Compound & Space group & Theory & Result & experiment \\
\hline
CsPbGeO$_{3}$F & P-6m2 & HSE06 & a-axis lattice constant 5.990 Å; lattice parameter c 4.855 Å; density 5.280 g/cm^3; average nearest-neighbor distance 2.083 Å & - \\
anatase-type ZrO2 & I41/amd & HSE06+BSE & binding energy E$_{b}$ of the lowest-energy direct exciton 0.514 eV; energy of the lowest optically active exciton 5.304 eV; refractive index at 589 nm including excitonic effects 2.149 & ZrO2 (phase not stated): refractive index = 2.2 (mean index) \\